First-principles data

Ba₂Mn₃Sb₂O₂ (I4/mmm) | r²SCAN | formation energy per atom -1.50 eV atom⁻¹
Mg2Al2SbN5 (P1) | r2SCAN+rVV10 | formation energy per atom -1.00 eV atom⁻¹
CsNbBr₆ (F4̄3m) | r2SCAN+rVV10 | formation energy per atom -1.30 eV atom⁻¹
Na₂CoTcO₄ (P2/m) | r2SCAN+U | formation energy per atom -1.73 eV atom⁻¹
Lu₃IrAl₃Si₂ (P6̄2m) | GGA-PBE | formation energy per atom -0.85 eV atom⁻¹
RaYCuSe₃ (Cmcm) | r²SCAN | formation energy per atom -1.81 eV atom⁻¹
Zr₃Nb₂Si₄ (P4₁2₁2) | r²SCAN | formation energy per atom -0.94 eV atom⁻¹
BaF₂ (P6̄2m) | r²SCAN | formation energy per atom -4.16 eV atom⁻¹ [measured: BaF2 (Fm-3m): formation enthalpy = -1207.1 kJ/mol (298 K)]
MnNbN (P4/nmm) | r²SCAN | formation energy per atom -0.81 eV atom⁻¹
WC-type VN (P6̄m2) | DFT-LDA | formation energy per atom -1.59 eV atom⁻¹ [measured: VN (cubic, Fm-3m): formation enthalpy = -217 kJ/mol]
KCrCl₃ (P2₁/c) | r2SCAN+rVV10 | formation energy per atom -1.83 eV atom⁻¹ [measured: KCrCl3 (phase not stated): formation enthalpy = -203.7 kcal/mol]
KH₄F₅ (I4₁/a) | r2SCAN+rVV10 | formation energy per atom -2.03 eV atom⁻¹
AgYS₂ (I4₁md) | GGA-PBE | formation energy per atom -1.33 eV atom⁻¹
RbLiAu₂Te₂ (Cmme) | r2SCAN+rVV10 | formation energy per atom -0.66 eV atom⁻¹
KCr₂OF₅ (P4/mmm) | GGA-PBE | formation energy per atom -2.47 eV atom⁻¹
EuBeSi (I4₁md) | r²SCAN | formation energy per atom -0.40 eV atom⁻¹